At the SevenNet-0 (machine-learned potential) level, the (11-20) surface of Ti4GaC2As (space group #187) (6.2 Å film) shows a surface energy per unit area of 1.88 J m⁻².

At the r2SCAN level, Pb at the In position (12-fold site) in Sc-Pd-In compound ScPdIn2 (space group #12) (1 in 16) shows a substitutional energy of 0.30 eV.

According to HISS+SOC, the (10-10) surface of yttrium platinum aluminum germanide Y3PtAl3Ge2 (space group #189) (18.0 Å film) has a workfunction of 2.94 eV.

According to r2SCAN, HgGa2Te2Se2 (space group #1) has a mean atomic volume of 29.5 Å³/atom.

At the SOGGA level, W2ReS5Se (space group #8) shows a near-Fermi-level density of states (DOS, window half-width ≈ 0.2 eV) of 0.413 states/eV per atom.

At the BEEF-vdW level, the (110) surface of Ir-Co-Al compound Ir4CoAl5 (space group #123) (6.3 Å film) shows a net magnetization of 0.02 μB/atom.

At the TASK level, a (110) film of Rb2TeO2F4 (about 10 Å thick ({10-10} on the underlying hexagonal axes), with K for the outermost Rb) shows a calculated bandgap energy of 4.59 eV.

According to PBEsol, the (010) surface of potassium sodium iodide K3Na2I5 (space group #71) (6.8 Å film) has a calculated bandgap energy of 3.96 eV.

At the HSE06 level, Zn at the Al position in indium aluminum phosphide In3Al2P5 (space group #12) (1 in 6) shows a near-Fermi-level density of states (DOS, window half-width ≈ 0.4 eV) of 0.373 states/eV per atom.

According to HSE06, the Y-Au-Ga compound YAu3Ga2 (space group #12) has a calculated bandgap energy of 0.00 eV.

According to r2SCAN, the (001) surface of MnGa12 (space group Im-3) (7.5 Å film) (remark: doubtful) has a near-Fermi-level density of states (DOS, window half-width ≈ 0.2 eV) of 0.408 states/eV per atom.

According to r2SCAN, P substituting for Ge (next to 1 Ge, 1 Si and 2 Sn) in Sn3Ge3Si4 (space group Cm) (1 in 9) has a substitutional energy of 0.47 eV.

According to HSE06, the (100) surface of Sr-Ag-Zn compound SrAg2Zn2 (space group #129) (8.9 Å film) has a workfunction of 3.37 eV.

According to BEEF-vdW, a neutral Zn monovacancy (site 4 of 4) in cadmium zinc sulfide CdZn2S3 (space group #8) (36-atom cell, from the pure elements) (remark: doubtful: it includes the strain energy of another functional's geometry) has an E_f of 3.87 eV.

According to sX-LDA, the (010) surface of Cd4ZnSe2Te3 (space group #44) (4.4 Å film) has an EA of 3.77 eV.

According to HSE06, the lanthanum vanadium nitride LaVN2 (space group #152) has a calculated bandgap energy of 0.00 eV.

At the r2SCAN level, a neutral Ca vacancy (4-fold site) in Ca5Ge3 (space group I4/mcm) (32-atom cell, Ge-rich) shows an E_f of 1.04 eV.

According to HSE06, the barium silver phosphide BaAgP (space group #194) has a calculated minimum direct band gap of 1.097 eV.

At the HSE06 level, the (010) surface of Cs2CaClI3 (space group #71) (15.1 Å film) shows a calculated bandgap energy of 4.66 eV.

According to vdW-DF2, the (11-20) surface of Cd2ZnS2Te (space group P3m1) (6.2 Å film) has an ionisation energy of 5.85 eV.

According to r2SCAN+SOC, LaYBiTe (space group R3m) has a near-Fermi-level density of states (DOS, window half-width ≈ 0.2 eV) of 0.444 states/eV per atom and an average Fermi velocity of 6.023 10⁵ m/s.

At the PET-OMat-S (machine-learned potential) level, the (10-10) surface of La-Ni-Ga compound LaNi2Ga (space group #194) (14.4 Å film) shows a surface energy per unit area of 1.50 J m⁻².

According to PET-MAD-S 1.6+D3(BJ) (machine-learned potential), the (10-10) surface of Ba3Se2Po (space group #164) (16.4 Å film) has a surface energy per unit area of 0.94 J m⁻².

At the r2SCAN level, the (11-20) surface of Cr2C (space group R-3m) (6.9 Å film) (remark: doubtful) shows a workfunction of 4.21 eV.